Formula; Space group; Case; Functional; Remark; Result
VMoP2; Imm2; -; LDA (VWN); -; "density of states N(E) averaged over approximately EF ± 0.2 eV 0.547 states/eV per atom; average band velocity magnitude at EF 3.602 10⁵ m/s"
Mo2Ag2Cu; I4mm; -; optB88-vdW; -; V/N 16 A^3/atom
TiRh2NiB; P4/mmm; -; PBEsol; -; "density of states N(E) averaged over approximately EF ± 0.2 eV 1.206 states/eV per atom; DOS spin polarization near EF 42.88 %; second-order elastic constant C11 413.4 GPa; second-order elastic constant C12 162.9 GPa; second-order elastic constant C13 127.8 GPa; second-order elastic constant C33 384.7 GPa"
Mg2Cd3S5; R3m; pressure: 1 GPa; PBEsol; -; εs 8
Ni3O8; R-3; -; HSE06; not the ground state; calculated band-gap energy 0.0 eV
KIBr2; P6_3/mmc; -; SCAN; -; calculated band-gap energy 2.0 eV
lead diselenide (PbSe2); Pa-3; -; HSE06; without LO-TO splitting; top zone-centre optical mode 282 1/cm
LiYSSe; R3m; -; PBEsol; -; E_f -1.8 eV/atom
KNaS; Pnma; -; r2SCAN; -; V/N 34 A^3/atom
In3GaAlP5; Imm2; -; r2SCAN; -; V/N 23 A^3/atom
HfNbCr4; F-43m; -; LDA; -; E_f -0.1 eV/atom
Ca2In2S5; P-3m1; +1.6% biaxial strain in the (0001) plane, other dimensions held; Hartree-Fock; -; calculated minimum vertical band gap 7.901 eV